Calculated properties

[DD-r²SCAN] monoclinic HfO2 [P21/c], cobalt interstitial defect (Co_i), total spin moment of 1 μB in the 0 charge state and 0 μB in the -1 charge state (remark: the host also self-traps holes; such values missed their lab check): vertical emission energy for radiative hole capture at charge state -1 = 4.90 eV